low-density amorphous InGaZnO4 (4.75 g/cm³), In atom (bonded to 5 O; 3.02 Å from the defect) at an O vacancy holding one H (charge +1; as H on metal; the missing O was bonded to 3 In; nearest metals In at 2.2 Å, In at 2.2 Å, In at 3.0 Å, Zn at 3.2 Å and In at 3.7 Å) / LAK on r2SCAN geometries (remark: such values missed their lab check, which had only other elements; a learned potential made the glass) / quadrupole coupling C_Q of ¹¹⁵In: 374 MHz
amorphous InGaZnO_x (In/Ga/Zn molar ratio 2/1/2), In atom (bonded to 5 O; 3.08 Å from the defect) at interstitial H (charge +1; as a hydroxyl; nearest metals In at 2.5 Å, Zn at 2.7 Å, In at 2.8 Å, Ga at 2.9 Å and In at 3.1 Å) / HSE06 on r2SCAN geometries (remark: such values missed their lab check, which had only other elements; a learned potential made the glass) / quadrupole coupling C_Q of ¹¹⁵In: 182 MHz